{"formula": "amorphous Si3N4 with 4.3×10¹⁴ cm⁻² NH2 and 4.3×10¹⁴ cm⁻² NH", "case": "reaction NH2* + phenol → OPh* + NH3, surface cell area 1.16 nm², p = 10 Pa", "xc": "transition-state theory on optB88-vdW//r²SCAN+rVV10", "remark": "not checked against measurements; its edge-sharing tetrahedra may be unusually reactive; one patch of a glass that a learned potential made; the slab has a lower form; with estimated vibrations", "Arrhenius-form activation energy for release of the gaseous product from the surface at 250 °C [eV]": 0.48, "log10 of the rate coefficient for desorption of the gaseous product in s⁻¹ at 250 °C": 11.6}
{"formula": "free pair of neutral germanium and osmium atoms", "case": "lowest-lying state found, unrestricted orbitals", "xc": "scalar-relativistic MP2", "remark": "unlike r2SCAN's", "net number of unpaired spins at a separation of 1.8 Å": 0.00, "net number of unpaired spins at a separation of 2 Å": 0.00}